Simulation summary

formula & theory & θD [K] & measured \\
\hline
cubic Mg2Ge & r2SCANh & 475 & Debye temperature = 492 K (single crystal, from elastic constants) \\